Calculated properties

Compound & Symmetry & System & Method & Cleaving energy [J m⁻²] \\
\hline
SbNbTe4 & No. 31 & two-dimensional crystal, layer count 2 & PBE+D3(BJ) & 0.55 \\
NbWS4 & Cm & sheet, 2 layers & optB88-vdW & 0.50 \\
ZrSnS4 & P2/m & sheet, 1 layer & r2SCAN+D3(BJ) & 0.30 \\
BiSb3Te6 & Cm & sheet, 2 layers & PBE+D3(BJ) & 0.63 \\
NbS2Cl2 & No. 12 & two-dimensional crystal, layer count 2 & SevenNet-0+D3(BJ) (machine-learned potential) & 0.34 \\
InBiSe2Te & No. 160 & two-dimensional crystal, layer count 3 & PET-OMAD-S+D3(BJ) (machine-learned potential) & 0.68 \\
Y2GeI2 & No. 166 & two-dimensional crystal, 1-layer & PBE+D3(BJ) & 0.26 \\
WSSe & Pm & sheet, 2 layers & PBE+D3(BJ) & 0.59 \\
Janus SnSSe & No. 156 & two-dimensional crystal, layer count 4 & PBE+D3(BJ) & 0.37 \\
Janus PtSSe & P3m1 & sheet, 1 layer & PBE+D3(BJ) & 0.64 \\
YCI & No. 12 & two-dimensional crystal, 1-layer & r2SCAN+D3(BJ) & 0.25 \\
WNbS3Se & No. 12 & two-dimensional crystal, layer count 2 & PBE+D3(BJ) & 0.61 \\
CdCl2 (cadmium dichloride) & No. 166 & two-dimensional crystal, layer count 3 & DFT (LDA) & 0.14 \\
ordered WSe1.5S0.5 & No. 8 & two-dimensional crystal, 1-layer & PET-MAD-S 1.6+D3(BJ) (machine-learned potential) & 0.46 \\
CdI2-type hafnium(IV) sulfide & - & two-dimensional crystal, layer count 3 & r2SCAN+D3(BJ) & 0.35 \\
beta-gallium monoselenide & - & two-dimensional crystal, layer count 2 & MACE-MPA-0+D3(BJ) (machine-learned potential) & 0.34 \\
Sb2SSeTe & No. 11 & two-dimensional crystal, 1-layer & PBE+D3(BJ) & 0.38 \\
MoSSe & Cm & sheet, 1 layer & r2SCAN+D3(BJ) & 0.43 \\
alpha-tin(II) oxide & No. 129 & two-dimensional crystal, layer count 3 & PBE+D3(BJ) & 0.58 \\
Mn2SbPSe6 & No. 146 & two-dimensional crystal, layer count 2 & rVV10 & 0.43 \\
ReMnS4 & No. 2 & two-dimensional crystal, 1-layer & PET-OMat-S+D3(BJ) (machine-learned potential) & 0.46 \\
ZrTe2 (zirconium(IV) telluride) & No. 164 & two-dimensional crystal, layer count 2 & DFT (LDA) & 0.31 \\
4H-cadmium diiodide & - & two-dimensional crystal, layer count 3 & PET-OMat-S+D3(BJ) (machine-learned potential) & 0.22 \\
As2Se3 & C2/m & sheet, 2 layers & PET-OMAD-S+D3(BJ) (machine-learned potential) & 0.84 \\